As dangling bond with one As, one Ga and one In back-bond, its As atom replaced by Se, near the interface of Al$_{2}$O$_{3}$ on As-terminated In$_{0.5}$Ga$_{0.5}$As(001), 1.3 Å into the In0.5Ga0.5As from interface 2, the lower As-terminated (001) face of In0.5Ga0.5As against Al2O3 by r2SCAN (remark: one site in one model; shallow levels aren't counted) → sole stable charge state within the In$_{0.5}$Ga$_{0.5}$As band gap 0.00 e